Calculated properties

With r²SCAN, we obtain for cubic ordered Ba₀.₇₅Sr₀.₂₅Cl₂ in Pm3̄m a mean lattice thermal conductivity at 300 K of 2.007 W/(m K) and a mean lattice thermal conductivity at 300 K with a single isotope of each element of 2.021 W/(m K).
Calculations on LiZn2AlO4 in I-42m with r²SCAN yield a mean lattice thermal conductivity at 300 K of 23.79 W/(m K), a lattice thermal conductivity across the c axis at 300 K of 23.53 W/(m K), a lattice thermal conductivity along the c axis at 300 K of 24.29 W/(m K) and a mean lattice thermal conductivity at 300 K with a single isotope of each element of 25.88 W/(m K).